Calculations on a free-standing 2D crystal of ordered In0.5Ga0.5Se with PBEsol (remark: doubtful) yield an electron affinity of 4.2 eV.
Calculations on ordered In0.75Al0.25As in Cm, No. 8 (+2.25% shear strain between [001] and [010]) with PBE0 yield a calculated smallest direct gap of 1.554 eV.